Calculated properties

- Sc4HfRu in P4/mmm, no. 123, Sc-site W (W(Sc)) (13-fold site), 1 in every 16 substituted: DFT (r2SCAN) a 3.220 Å, c 12.26 Å, average bond length at the dopant site (13 nearest neighbors) 2.999 Å, relative change in volume per atom -3.258 %
- ordered LaGa0.5Al3.5 in P4mm, no. 99: DFT (r2SCAN) a 4.332 Å, c 11.15 Å